Computed values

Crystal  Symmetry  System  Theory  Remark  Result
short-circuited LaNiO$_{3}$(001)/Hf$_{0.5}$Zr$_{0.5}$O$_{2}$(001)/LaNiO$_{3}$(001) capacitor with a polar Pca2_1 film and LaO-terminated electrodes  -  8 cation planes thick, ordered alloy, cubic perovskite LaNiO3 strained to fit the film, abrupt single-domain model, polarization counted from cubic fluorite  LDA on r2SCAN+rVV10 geometries  not checked against measurements; the electrode is strained by up to 6.2%; an electrode reconstructed  internal electric field along the film normal (positive along the polarization) -1.9 MV/cm
Sc$_{3}$TlB  Pm$\bar{3}$m  DFT-r2SCAN optimised crystal structure  LAK  -  Fermi velocity averaged over the Fermi surface 3.24 ×10⁵ m/s